Crystal & Theory & Remark & Phonon-limited resistivity at 295 K [μΩ cm] & Phonon-limited resistivity at 373 K [μΩ cm] \\
\hline
AuCu3-type YSn$_{3}$ & PBEsol + Boltzmann transport & the same calculation in r2SCAN missed its lab check; the phonons aren't converged & 21.3 & 27.0 \\